First-principles data

CuRb3O2 (P2_1/c), shear strain of +6.75% between the [100] and [010] directions by PBEsol → mean electron effective mass 0.71 m_e
GaAlCdTe4 (I-4) by r²SCAN → mean electron effective mass 0.56 m_e
hexagonal CrSi2, +1.2% uniaxial strain parallel to [0001] by LDA → mean electron effective mass 0.77 m_e; vs lab value: unstrained CrSi2 (C40, P6222): electron mass 12 m_e (density-of-states)
CsNaGeF6 (F-43m) by r²SCAN → mean electron effective mass 0.66 m_e